HSE06 run on tetragonal ZnAg4Ca5 [#123], (101) facet, slab thickness = 7.2 Å (remark: doubtful: it includes the strain energy of another functional's geometry) finished: surface energy = 0.7 J m-2
SevenNet-l3i5 (machine-learned potential) run on tetragonal GaPtBa [#129], (100) facet, slab thickness = 9.3 Å finished: surface energy = 0.5 J m-2